| Compound | Symmetry | Case | Functional | Remark | Ionization potential [eV] |
|---|---|---|---|---|---|
| RbPS3 | Immm | (110) surface, 5.4 Å film | r2SCAN+D3(BJ) | - | 5.43 |
| TlAsSe3 (100) surface | P21, no. 4 | 19.1 Å thick film | r2SCAN | - | 4.86 |
| HfCu2BaSe4 (100) surface | I222, no. 23 | 12.6 Å thick film | LDA | - | 5.42 |
| PdMnO4 | C2/m, no. 12 | two-dimensional crystal, 1-layer-thick film | HSE06 | not the ground state | 9.30 |